molybdenum silicide (MoSi2) (space group I4/mmm), isolated 2.94 nm thick (110) slab, slab of 13 atomic layers, ordered O adlayer (5.6 atoms/nm²) on the top surface | PBEsol on rescaled r²SCAN geometries | DOS at EF per conductor atom 0.181 states/(eV atom)
amorphous oxide of gallium, tin and zinc, metal atomic ratio 1:2:4 | DD-RSH-CAM (Thomas-Fermi range) (remark: a learned potential made the glass; this method's gaps are too wide, to judge by measurements; larger cells give narrower gaps) | calculated electronic band gap, tail states included 4.21 eV
BH3(ads) → BH2(ads) + H(ads) on Rh(211) at a Cl precoverage of 5.6 nm⁻², 1.07 nm² of surface per periodic cell | optB88-vdW//rev-vdW-DF2 (remark: the same calculation in rev-vdW-DF2 missed its lab check on clean surfaces' barriers; the top lies below the separated reactants or products) | activation energy from the adsorbed reactant -0.03 eV | activation energy of the reverse reaction from the separately adsorbed products 0.32 eV | TS energy shift, covered minus clean surface, gas-referenced 0.75 eV
reaction AlH(hfac)* → AlH* + hfac* on Al/Cu-terminated θ-CuAl2(101), hfac: hexafluoroacetylacetonate | harmonic transition-state theory on r²SCAN+rVV10//rev-vdW-DF2 (remark: the same calculation in rev-vdW-DF2 missed its lab check on barriers; the surface itself rearranges; the saddle has no imaginary mode on a rigid slab) | log10 of the site-normalized backward rate constant in s⁻¹ at unit coverages, 300 °C 7.8
hydroxyl-covered α-Al2O3(0001) bearing 5.1 bridging and 5.1 terminal OH per nm², surface Al atom (bonded to 3 O, and to F of the adsorbate; 1.7 Å below the adsorbate-free surface's top heavy atom) beside reacted HF (split into F (on Al) and H2O (with OH from the slab, with no bond to the surface)), surface concentration Γ = 0.73 nm⁻² | r²SCAN+rVV10 (remark: other products may be lower) | smallest bonded Al–O distance 1.73 Å | longest Al-O bond distance 1.83 Å | Al–F bond length to the adsorbate 1.68 Å
reaction NiCp(NO)* → Ni(NO)* + (Cp)* on Ni-terminated δ-Ni2Si(100) (axes b < a < c) precovered with 2.9 N(CH3)2 per nm², 1.05 nm² of surface per periodic cell | harmonic transition-state theory on RPBE//rev-vdW-DF2 (remark: the layer rearranges into a higher form than its reference, and a lower one may exist; an adsorbate's ring lies on the surface, and has nearly left its metal; the barrier may be too high, as the path starts above the reactants' lowest state; a lower path, on which other bonds change too, may exist; may be too fast, as any rise to the separated fragments isn't counted) | log₁₀ of the forward rate constant kf (s⁻¹) at 200 °C -3.4 | log₁₀ of the forward rate constant kf (s⁻¹) at 300 °C -0.4 | log₁₀ of the forward rate constant kf (s⁻¹) at 400 °C 1.7
amorphous In-Ga-Zn oxide (In:Ga:Zn = 3:1:1), 11 O atoms (those within 4 Å of the defect) at an O vacancy (charge 0; the missing O was bonded to 2 In and 1 Ga; nearest metals In at 1.4 Å, Ga at 1.8 Å, In at 2.9 Å, In at 3.3 Å and Zn at 3.5 Å) | r2SCAN (remark: not checked against measurements; a learned potential made the glass; includes a lasting rearrangement of the glass) | mean initial-state chemical shift in O 1s binding energy with respect to the same sites in the defect-free host 0.14 eV
baddeleyite-type HfO2, vacancy–Ca complex (V_{O}–Ca_{Hf}), charge -1, spin 1/2, on the O site with 3 Hf at a mean 2.08 Å, about C1 symmetry, nucleus: O with 3 Hf at 2.09 to 2.22 Å and 1 Ca at 2.33 Å, 4.52 Å from the atom with the most spin | DD-PBE0 on HSE06 geometries | isotropic ¹⁷O HFCC -6.91 MHz | anisotropic part b of the ¹⁷O hyperfine interaction (A∥ = a_iso + 2b) -2.96 MHz | ¹⁷O quadrupole coupling constant 2.08 MHz | spin-up minus spin-down electron count in the atom's Voronoi cell 0.037 electrons
amorphous gallium-zinc oxide (1:5 Ga:Zn), Ga atom (bonded to 4 O at 1.81 to 1.87 Å) (the 3rd highest in coupling of 3 such), quenched structure 6, no defects | HSE06 on r²SCAN geometries (remark: such values missed their lab check; a learned potential made the glass) | ⁷¹Ga quadrupole coupling C_Q (eQV_zz/h) -15.9 MHz
gaseous Co(MeCp)H, name: hydrido(methylcyclopentadienyl)cobalt | binary-encounter-Bethe (BEB) theory on G0W0 levels//ωB97X-D3(BJ) (remark: not checked against measurements) | k_ion (Maxwellian electrons, kBT = 2 eV) 6.6e-16 m³/s | k_ion (Maxwellian electrons, kBT = 3 eV) 4.5e-15 m³/s | k_ion (Maxwellian electrons, kBT = 5 eV) 2.6e-14 m³/s | k_ion (Maxwellian electrons, kBT = 10 eV) 1.3e-13 m³/s
rhombohedral BaTiO3, Ru substitutional on Ba (Ru_{Ba}) | r²SCAN with HSE06 band edges (remark: a further charge may be stable) | highest stable defect charge state 4 e
amorphous Ga-Zn oxide (Ga:Zn = 5:1), O atom (bonded to 2 Ga and 1 Zn; 2.71 Å from the defect) at an O vacancy holding one H (charge -1; as H on metal; the missing O was bonded to 3 Ga; nearest metals Ga at 1.6 Å, Ga at 2.1 Å, Ga at 2.2 Å, Zn at 3.2 Å and Ga at 3.6 Å) | r2SCAN (remark: such values missed their lab check; a learned potential made the glass; metals trap two of the electrons) | ¹⁷O C_Q 5.79 MHz | asymmetry parameter of the nuclear quadrupole interaction 0.43
amorphous ZnSnO3, reaction Zn-O + H2O → Zn-OH + H-O of one molecule with one Zn-O bond, at one 1.99 Å bond picked as typical, with the attacked Zn bonded to 4 O, and the leaving O to 4 Zn at angles of 90°, 109° and 113° to the bond, with the molecule beside it, before it reacts | r²SCAN+rVV10 (remark: a learned potential made the glass; other bonds change too) | d(Zn–O) between the attacked and leaving atoms 1.97 Å | distance between the attacked Zn and the O of the molecule 3.54 Å | separation between the incoming molecule's O and the transferred H 1.01 Å | distance between the leaving O and the transferred H 2.90 Å
the reaction Si2H6* → 2 SiH3* on Mo(110) precovered with 2.3 (Cp) per nm², 1.75 nm² cell | harmonic transition-state theory on rev-vdW-DF2 (remark: this method missed its lab check on clean surfaces' barriers; the path may rise further; any barrier to entering the layer is left out; only an estimate, as no saddle converged) | log10 of the reactive uptake coefficient at 300 °C, excluding site blocking by the layer -0.2
rutile GeO2 (space group P4_2/mnm), Cu substitutional on Ge (Cu_{Ge}), charge +1, spin 2, about C2v symmetry, nucleus: O with 3 Ge at 1.89 to 1.90 Å, 3.43 Å from the atom with the most spin, mean of 4 alike | r²SCAN on HSE06 geometries (remark: not a gapped ground state in this method) | ¹⁷O quadrupole coupling constant 7.16 MHz | spin-up minus spin-down electron count in the atom's Voronoi cell 0.043 electrons
MgO (space group Fm-3m), Re on Mg's site, charge +2, spin 3/2, about Oh symmetry, nucleus: Mg with 6 O at 2.05 to 2.15 Å, 3.04 Å from the atom with the most spin, mean of 12 alike | r²SCAN on HSE06 geometries | CQ(²⁵Mg) -2.21 MHz | spin-up minus spin-down electron count in the atom's Voronoi cell 0.003 electrons